| Compound | Space group | Case | Method | Result |
|---|---|---|---|---|
| MnCo2Ni | Pmma | +2% uniaxial strain along [010] | DFT (PBEsol) | average DOS within approximately ±0.2 eV of the Fermi level 1.683 states/eV per atom; spin polarization around the Fermi energy 13.71 %; largest local spin magnetic moment μ_spin 2.300 μ_B |
| cubic CoTi | Pm-3m, no. 221 | with the lattice vectors of CoFe | DFT (PBEsol) | average DOS within approximately ±0.2 eV of the Fermi level 1.145 states/eV per atom; mean Fermi velocity ⟨vF⟩ 3.725 10⁵ m/s; largest local spin magnetic moment μ_spin 0.002 μ_B |
| hexagonal TaSe2 (tantalum diselenide) | P63/mmc, no. 194 | - | DFT-LDA | average DOS within approximately ±0.2 eV of the Fermi level 0.833 states/eV per atom |
| Si5C3 | Cm | - | DFT (PBE) | average DOS within approximately ±0.2 eV of the Fermi level 0.111 states/eV per atom |
| TaSiAs | P4/nmm | - | BLYP | average DOS within approximately ±0.2 eV of the Fermi level 0.287 states/eV per atom |
| hexagonal Hf3Bi | P63/mmc, no. 194 | with the lattice vectors of Ti3Bi | DFT (PBEsol) | average DOS within approximately ±0.2 eV of the Fermi level 0.909 states/eV per atom |
| monoclinic Au3CuSn4 | P2/m, no. 10 | under biaxial strain of -1.6% in the (010) plane | PBE+D3 | average DOS within approximately ±0.2 eV of the Fermi level 0.332 states/eV per atom |
| rhombohedral InGaPSb | R3m, no. 160 | uniaxially strained by +0.75% along [0001] | PBE+D3(BJ) | average DOS within approximately ±0.2 eV of the Fermi level 0.153 states/eV per atom; mean Fermi velocity ⟨vF⟩ 3.836 10⁵ m/s |